Task: estimate the DD-PBE0 on HSE06 geometries result for Ca on Ga's site next to Mg on Ga's site in wurtzite GaN (space group P63mc) (charge -1, spin 1/2, about Cs symmetry, nucleus: Ga with 4 N at 1.94 to 1.95 Å, 3.35 Å from the atom with the most spin) (remark: the isotropic part lacks core polarization).
Answer: isotropic ⁶⁹Ga hyperfine coupling a -9.46 MHz and axial ⁶⁹Ga hyperfine coupling b (A∥ = a + 2b) 0.52 MHz

Task: estimate the PBEsol on HSE06 geometries result for Ag on Ga's site in beta-Ga2O3 (space group C2/m) (charge +1, spin 1/2, on the Ga site with 6 O at a mean 2.00 Å, about C1 symmetry, nucleus: Ga with 6 O at 1.91 to 2.13 Å, 1.95 Å from the atom with the most spin) (remark: the isotropic part lacks core polarization).
Answer: isotropic ⁶⁹Ga hyperfine coupling a -34.8 MHz and axial ⁶⁹Ga hyperfine coupling b (A∥ = a + 2b) 0.90 MHz

Q: What does r2SCAN on HSE06 geometries give for a Sn(Ga)-V(Ga) pair in GaAs (charge 0, spin 1, about Cs symmetry, nucleus: Ga with 4 As at 2.44 to 2.47 Å, 4.58 Å from the atom with the most spin, mean of 2 alike) (remark: probably depends on the cell's size; the isotropic part lacks core polarization; in a test radical the isotropic part was over 25% off the all-electron value)?
A: The isotropic ⁶⁹Ga hyperfine coupling a is -15.8 MHz and the axial ⁶⁹Ga hyperfine coupling b (A∥ = a + 2b) is 0.98 MHz.